Simulation summary

SnTiAgS4 in Imma, +1% uniaxial deformation along [001]
functional: PBEsol
density of states within about 0.4 eV of the Fermi level: 0.323 states/eV per atom
energy relative to the unstrained cell: 0.346 meV/atom
uniaxial stress, positive in tension: 0.560 GPa

Au3Cr in P6_3/mmc, two-up, two-down spin sequence
functional: WC
density of states within about 0.4 eV of the Fermi level: 0.494 states/eV per atom
largest spin moment on one atom: 3.643 μB
energy relative to the parallel start: -79.15 meV per Cr atom

InAlBAs3 in Pm, Pm order with 56% unlike pairs
functional: PBEsol
density of states within about 0.4 eV of the Fermi level: 0.063 states/eV per atom
energy relative to the P3m1 order with 33% unlike pairs: -56.04 meV/atom

Al4In3P4Sb3 in R3m
functional: r²SCAN
density of states within about 0.4 eV of the Fermi level: 0.090 states/eV per atom

Ni9TiZrY in R3m, (0001)-plane biaxial strain: -1%
functional: r²SCAN
density of states within about 0.4 eV of the Fermi level: 1.014 states/eV per atom
energy relative to the unstrained cell: 2.752 meV/atom
mean in-plane stress, positive in tension: -3.566 GPa

NiVAs in Pnma, +3% uniaxial deformation along [100]
functional: MGGAC
density of states within about 0.4 eV of the Fermi level: 0.563 states/eV per atom

InSn2Sb3 in Cm
functional: PBEsol
density of states within about 0.4 eV of the Fermi level: 0.337 states/eV per atom

Ni12LaB6 in R-3m
functional: PBEsol
density of states within about 0.4 eV of the Fermi level: 0.529 states/eV per atom
shear modulus (Hill average): 105.0 GPa
Young's modulus (Hill average): 270.1 GPa
elastic constant C11: 352.9 GPa
elastic constant C12: 146.4 GPa
elastic constant C13: 140.4 GPa